{"formula": "monoclinic HfO₂", "sg": "P2₁/c", "case": "point defect As_O, 4-coordinate O site, mean O–Hf bond length 2.20 Å, spin-only moments 0 μB (charge +5) and 1 μB (charge +4), charge +5 in a higher-lying local minimum", "xc": "DFT-r2SCAN", "remark": "it has rearranged away from the named sites; one charge is never the lowest (negative U); an unsure charge correction", "ΔQ (+5/+4) [amu^½ Å]": 7.08, "maximum displacement of any atom between the q = +5 and q = +4 geometries [Å]": 0.56}
{"formula": "beta-Si₃N₄", "case": "point defect Ir_Si, net magnetization 1 μB (q = -2), 0 μB (q = -3), metastable geometry for q = -2", "xc": "DD-r²SCAN", "remark": "the spin is unsure", "ΔQ (-2/-3) [amu^½ Å]": 4.84, "maximum displacement of any atom between the q = -2 and q = -3 geometries [Å]": 0.74}